Within GFN1-xTB (tight binding), Al<sub>6</sub>PAs<sub>5</sub> (R3) is found to have a Hill-averaged shear modulus G<sub>H</sub> of 29.75 GPa, a Young's modulus E in the Hill approximation of 77.81 GPa, a second-order elastic constant C<sub>11</sub> of 109.8 GPa, a second-order elastic constant C<sub>12</sub> of 52.42 GPa, a second-order elastic constant C<sub>13</sub> of 36.78 GPa and a second-order elastic constant C<sub>33</sub> of 135.9 GPa.
Within MACE-MPA-0 (machine-learned potential), MnZn (P4/mmm) (on the lattice of MnAl) (remark: doubtful: it relaxed to a cell whose proportions differ from the given one's by over 8%) is found to have a Hill-averaged shear modulus G<sub>H</sub> of 60.27 GPa, a Young's modulus E in the Hill approximation of 155.1 GPa, a second-order elastic constant C<sub>11</sub> of 180.8 GPa, a second-order elastic constant C<sub>12</sub> of 57.84 GPa, a second-order elastic constant C<sub>13</sub> of 115.7 GPa and a second-order elastic constant C<sub>33</sub> of 164.1 GPa.
Within MEAM (force field), Cr5Ni3 (Cmmm) (remark: doubtful: it relaxed to a cell whose proportions differ from the given one's by over 8%) is found to have a Hill-averaged shear modulus G<sub>H</sub> of 57.39 GPa, a Young's modulus E in the Hill approximation of 156.3 GPa, a VRH Poisson's ratio of 0.362, a polycrystalline longitudinal sound velocity of 5.827 km/s, a S-wave velocity of the polycrystalline material of 2.710 km/s and a Debye temperature Θ<sub>D</sub> from the average sound velocity of 401.6 K.
Within PET-OMat-S (machine-learned potential), Pt3AgRu4 (P2/m) is found to have a Hill-averaged shear modulus G<sub>H</sub> of 108.0 GPa, a Young's modulus E in the Hill approximation of 280.7 GPa, a VRH Poisson's ratio of 0.299, a polycrystalline longitudinal sound velocity of 4.965 km/s, a S-wave velocity of the polycrystalline material of 2.658 km/s and a Debye temperature Θ<sub>D</sub> from the average sound velocity of 359.2 K.